At the r²SCAN+rVV10 and r²SCAN level, MgGaAlSe4 [I-4] shows a maximum TSM electromechanical coupling k² of 1.5 %, a largest thin-film piezoelectric coefficient e_31,f of 0.21 C/m² and an energy-harvesting figure of merit FOM_max of 0.59 GPa.
According to r²SCAN+rVV10 and r²SCAN, Ba(OH)2·H2O [Pmc2_1] has a maximum TSM electromechanical coupling k² of 3.7 %, a largest thin-film piezoelectric coefficient e_31,f of 0.29 C/m² and an energy-harvesting figure of merit FOM_max of 1.3 GPa.
According to r²SCAN+U and HSE06, Co3MnS4 [P-43m] has a maximum TSM electromechanical coupling k² of 3.4 %, a largest thin-film piezoelectric coefficient e_31,f of 0.26 C/m² and an energy-harvesting figure of merit FOM_max of 0.99 GPa.
According to DFT (r2SCAN), SrCa3Sn4O12 [Pm] has a maximum TSM electromechanical coupling k² of 0.2 %, a largest thin-film piezoelectric coefficient e_31,f of 0.16 C/m² and an energy-harvesting figure of merit FOM_max of 0.17 GPa.
According to r²SCAN+U and HSE06, CuFeTeO6 [P42nm] has a maximum TSM electromechanical coupling k² of 0.3 %, a largest thin-film piezoelectric coefficient e_31,f of 0.29 C/m² and an energy-harvesting figure of merit FOM_max of 0.56 GPa.
At the DFT (r2SCAN) level, RuSeS [P213] shows a maximum TSM electromechanical coupling k² of 0.0 %, a largest thin-film piezoelectric coefficient e_31,f of 0.05 C/m² and an energy-harvesting figure of merit FOM_max of 0.01 GPa.
According to DFT (r2SCAN), Pb4TiO6 [Cc] has a maximum TSM electromechanical coupling k² of 7.3 %, a largest thin-film piezoelectric coefficient e_31,f of 0.63 C/m² and an energy-harvesting figure of merit FOM_max of 1.6 GPa.
According to r²SCAN+rVV10 and r²SCAN, InSe3 [P1] has a maximum TSM electromechanical coupling k² of 20.9 %, a largest thin-film piezoelectric coefficient e_31,f of 0.80 C/m² and an energy-harvesting figure of merit FOM_max of 5.2 GPa.
At the DFT (r2SCAN) level, spinel CuIn5S8 shows a maximum TSM electromechanical coupling k² of 0.0 %, a largest thin-film piezoelectric coefficient e_31,f of 0.04 C/m² and an energy-harvesting figure of merit FOM_max of 0.01 GPa.
According to r²SCAN+rVV10 and r²SCAN, LiInSe2 [Pna21] has a maximum TSM electromechanical coupling k² of 2.6 %, a largest thin-film piezoelectric coefficient e_31,f of 0.25 C/m² and an energy-harvesting figure of merit FOM_max of 0.84 GPa.
According to DFT (r2SCAN), ZrRhSb [F-43m] has a maximum TSM electromechanical coupling k² of 0.7 %, a largest thin-film piezoelectric coefficient e_31,f of 0.36 C/m² and an energy-harvesting figure of merit FOM_max of 0.68 GPa.
According to r²SCAN+rVV10 and r²SCAN, AgMg2InTe4 [I-42m] has a maximum TSM electromechanical coupling k² of 0.9 %, a largest thin-film piezoelectric coefficient e_31,f of 0.13 C/m² and an energy-harvesting figure of merit FOM_max of 0.2 GPa.
According to r²SCAN+rVV10 and r²SCAN, CaAgSb [P6_3mc] has a maximum TSM electromechanical coupling k² of 2.8 %, a largest thin-film piezoelectric coefficient e_31,f of 0.48 C/m² and an energy-harvesting figure of merit FOM_max of 1.1 GPa.
At the r²SCAN+rVV10 and r²SCAN level, HgCd3S4 [Pmn21] shows a maximum TSM electromechanical coupling k² of 7.0 %, a largest thin-film piezoelectric coefficient e_31,f of 0.59 C/m² and an energy-harvesting figure of merit FOM_max of 3.4 GPa.
According to DFT (r2SCAN), CuInAl4Se8 [C2] has a maximum TSM electromechanical coupling k² of 0.7 %, a largest thin-film piezoelectric coefficient e_31,f of 0.18 C/m² and an energy-harvesting figure of merit FOM_max of 0.4 GPa.
At the DFT (r2SCAN) level, benitoite-type BaSi4O9 shows a maximum TSM electromechanical coupling k² of 0.0 %, a largest thin-film piezoelectric coefficient e_31,f of 0.01 C/m² and an energy-harvesting figure of merit FOM_max of 0 GPa.
At the DFT (r2SCAN) level, CuZnGaSe3 [Cm] shows a maximum TSM electromechanical coupling k² of 0.1 %, a largest thin-film piezoelectric coefficient e_31,f of 0.08 C/m² and an energy-harvesting figure of merit FOM_max of 0.1 GPa.
At the r²SCAN and HSE06 level, Ba2CuGe2O7 [P-42_1m] shows a maximum TSM electromechanical coupling k² of 2.7 %, a largest thin-film piezoelectric coefficient e_31,f of 0.31 C/m² and an energy-harvesting figure of merit FOM_max of 1.1 GPa.
According to r²SCAN+U and HSE06, Ca(VO)2(PO4)2 [Fdd2] has a maximum TSM electromechanical coupling k² of 3.0 %, a largest thin-film piezoelectric coefficient e_31,f of 0.59 C/m² and an energy-harvesting figure of merit FOM_max of 3.4 GPa.
At the r²SCAN+U and HSE06 level, MgW4O12 [P1] shows a maximum TSM electromechanical coupling k² of 14.4 %, a largest thin-film piezoelectric coefficient e_31,f of 2.49 C/m² and an energy-harvesting figure of merit FOM_max of 15.9 GPa.
At the r²SCAN+rVV10 and r²SCAN level, 3R-molybdenum ditelluride [R3m] shows a maximum TSM electromechanical coupling k² of 4.3 %, a largest thin-film piezoelectric coefficient e_31,f of 0.77 C/m² and an energy-harvesting figure of merit FOM_max of 3.3 GPa.
According to DFT (r2SCAN), LiNbO3-type magnesium metatitanate [R3c] has a maximum TSM electromechanical coupling k² of 27.2 %, a largest thin-film piezoelectric coefficient e_31,f of 2.28 C/m² and an energy-harvesting figure of merit FOM_max of 22.0 GPa.
At the r²SCAN+U and HSE06 level, KCoO2 [I-42d] shows a maximum TSM electromechanical coupling k² of 23.5 %, a largest thin-film piezoelectric coefficient e_31,f of 2.42 C/m² and an energy-harvesting figure of merit FOM_max of 19.9 GPa.
At the r²SCAN+rVV10 and r²SCAN level, LiAlTe2 [I-42d] shows a maximum TSM electromechanical coupling k² of 0.4 %, a largest thin-film piezoelectric coefficient e_31,f of 0.09 C/m² and an energy-harvesting figure of merit FOM_max of 0.11 GPa.
At the DFT (r2SCAN) level, Be2Si2As3P [C2] shows a maximum TSM electromechanical coupling k² of 0.4 %, a largest thin-film piezoelectric coefficient e_31,f of 0.20 C/m² and an energy-harvesting figure of merit FOM_max of 0.4 GPa.
At the r²SCAN+U and HSE06 level, BaYCuCoO5 [P4mm] shows a maximum TSM electromechanical coupling k² of 8.4 %, a largest thin-film piezoelectric coefficient e_31,f of 0.74 C/m² and an energy-harvesting figure of merit FOM_max of 2.7 GPa.
At the r²SCAN+U and HSE06 level, MgFe2PdO6 [R3] shows a maximum TSM electromechanical coupling k² of 0.6 %, a largest thin-film piezoelectric coefficient e_31,f of 0.43 C/m² and an energy-harvesting figure of merit FOM_max of 1.3 GPa.
At the DFT (r2SCAN) level, Ca4LuO(BO3)3 (lutetium calcium oxyborate) [Cm] shows a maximum TSM electromechanical coupling k² of 5.7 %, a largest thin-film piezoelectric coefficient e_31,f of 0.81 C/m² and an energy-harvesting figure of merit FOM_max of 6.6 GPa.
According to r²SCAN+U and HSE06, NiGeO2 [P1] has a maximum TSM electromechanical coupling k² of 31.4 %, a largest thin-film piezoelectric coefficient e_31,f of 3.12 C/m² and an energy-harvesting figure of merit FOM_max of 41.9 GPa.
According to DFT (r2SCAN), Ca2La2MgTi3O12 [P1] has a maximum TSM electromechanical coupling k² of 7.9 %, a largest thin-film piezoelectric coefficient e_31,f of 4.08 C/m² and an energy-harvesting figure of merit FOM_max of 15.6 GPa.
According to DFT (r2SCAN), ScAlN2 [Pmc2_1] has a maximum TSM electromechanical coupling k² of 50.3 %, a largest thin-film piezoelectric coefficient e_31,f of 4.33 C/m² and an energy-harvesting figure of merit FOM_max of 88.6 GPa.
According to DFT (r2SCAN), CuAlGeS4 [I-4] has a maximum TSM electromechanical coupling k² of 0.4 %, a largest thin-film piezoelectric coefficient e_31,f of 0.13 C/m² and an energy-harvesting figure of merit FOM_max of 0.22 GPa.